Task: estimate the r2SCAN+rVV10 result for interstitial F at the coincidence interface of NiAl(110) with two sheets of graphene (one solute atom per 1.04 nm², matched at 9:20 surface cells, rotated by 30°, graphene strained by 0.8% and -1.2%) (remark: not checked against measurements; an idealized interface, with no sites tried inside the graphene).
Answer: free-surface segregation energy from an interstitial site in bulk NiAl (negative if bound) (solute on the graphene fracture surface) -0.75 eV